Simulation summary

Within the relaxation of a second structure type (r²SCAN), IrSi2 (Fm-3m) is found to have a change in DFT band gap on going to the rutile structure of 0.00 eV and a (V_rutile − V_initial)/V_initial of 19.8 %.

Within the relaxation of a second structure type (r²SCAN), CaCl₂ (Fm3̄m, #225) is found to have a change in DFT band gap on going to the rutile structure of 0.56 eV and a (V_rutile − V_initial)/V_initial of 13.6 %.

Within the relaxation of a second structure type (r²SCAN), SrI₂ (Fm3̄m, #225) is found to have a change in DFT band gap on going to the rutile structure of 0.69 eV and a (V_rutile − V_initial)/V_initial of 13.7 %.